DFT results

- bare m-ZrO₂(001) surface, ordered monolayer of the carboxylic acid C11H5F17O2 (R-COOH → RCOO* + H*, R = 1H,1H,2H,2H-perfluorodecyl, H* on a surface anion), 1.86 molecules/nm², 1 per cell: r2SCAN+rVV10 on rev-vdW-DF2 geometries (remark: not checked against measurements; the surface may rebuild to a lower form; includes a rearrangement of the surface) monolayer formation energy per molecule from the uncoated substrate and the vapor (negative values favorable) -3.72 eV